- ZrNi3GeSi3 (Pm): GGA-PBEsol average distance from the Zr site to its 12 nearest neighbors 2.929 Å